A neutral Pd vacancy (site 3 of 5) in HfPd14Al [P4/mmm] (32-atom cell) was studied in HSEsol, where its average DOS within approximately ±0.4 eV of the Fermi level equals 0.630 states/eV per atom.
A (010) film of SrSn2Se3 (about 11 Å thick (on the ordered crystal's own axes)) was studied in optB88-vdW, where its theoretical lowest direct bandgap equals 1.056 eV.
Within PBEsol, a neutral Sc-on-Pt antisite (site 1 of 3) in La2ScPt4Al3 [P-4m2] (30-atom cell, from the pure elements) is found to have a formation enthalpy of 1.92 eV.
Within r²SCAN, copper substituting for platinum in Mg5YPt [Cmcm] (site fraction 1/6) is found to have a lattice constant a of 4.274 angstrom, a unit cell dimension b of 10.09 angstrom, a cell parameter along the c axis of 14.31 angstrom, a mean dopant–neighbour distance over the 9 closest atoms of 2.846 angstrom and a relative change in mean atomic volume of -0.001 %.
Within r²SCAN, zirconium substituting for lanthanum in MgLaIr2Ge2 [P-3m1] (site fraction 1/6) is found to have a lattice constant a of 4.314 angstrom, a cell parameter along the c axis of 6.921 angstrom, a mean dopant–neighbour distance over the 14 closest atoms of 3.216 angstrom and a relative change in mean atomic volume of -1.389 %.
Within r²SCAN, YPt2Ge [P6_3/mmc] is found to have a lattice constant a of 4.343 angstrom, a cell parameter along the c axis of 9.116 angstrom, a density ρ of 12.30 g/cm^3, a mean nearest-neighbor separation of 2.697 angstrom and a min. internuclear distance of 2.617 angstrom.
Within PBEsol, Sr2In3GaS8 [P222] is found to have a theoretical E_gap of 2.29 eV.
ordered Cd0.5Hg0.5Se(010) [Cm] (10.8 Å thick film) was studied in rev-vdW-DF2, where its VBM depth below vacuum equals 5.45 eV.
Nb8W [I4/mmm] was studied in PBEsol, where its lowest Γ-point phonon frequency excluding acoustic modes (imaginary reported as negative) equals 106.8 cm-1.
A neutral interstitial hydrogen atom in Mg3Cd2ZnS6 [P3m1] (supercell size: 48 atoms, reference: pure elements) was studied in GAM (remark: doubtful: it includes the strain energy of another functional's geometry), where its formation enthalpy equals 2.38 eV.
Co2Pt2NiAl [C2/m] was studied in r²SCAN+rVV10, where its total magnetic moment per atom equals 0.78 μB/atom.
Within r²SCAN, zinc substituting for copper in ZrCuGeAs [P4/nmm] (site fraction 1/8) is found to have a lattice constant a of 3.715 angstrom, a cell parameter along the c axis of 9.721 angstrom, a mean dopant–neighbour distance over the 8 closest atoms of 2.586 angstrom and a relative change in mean atomic volume of 0.731 %.
HfCu4Zn [F-43m] was studied in HSE06, where its average DOS within approximately ±0.4 eV of the Fermi level equals 0.211 states/eV per atom.
A neutral bismuth-on-selenium antisite defect in Bi2Se3 [R-3c] (in the selenium-rich limit, using a cell of 30 atoms) was studied in SevenNet-l3i5 (machine-learned potential), where its formation enthalpy equals 2.17 eV.
Within PBEsol, a neutral zirconium-on-hafnium antisite defect in Hf2ZrW3C6 [C2/m] (24-site supercell) is found to have an average DOS within approximately ±0.4 eV of the Fermi level of 0.284 states/eV per atom.
Within r²SCAN, MoWSb3 [Cm] is found to have a density ρ of 10.05 g/cm^3, a mean nearest-neighbor separation of 2.724 angstrom, a lattice constant a of 14.63 angstrom, a unit cell dimension b of 3.409 angstrom, a cell parameter along the c axis of 10.51 angstrom and a conventional unit cell angle β of 125.5 °.